First-principles data

Co₃NiN (#221) by PBE → site magnetic moment (max.) 1.38 μB, μ_0M 1.16 T, abs(P(E_F)) 75 %, lowest energy among non-FM spin configurations, referenced to FM 74 meV per magnetic atom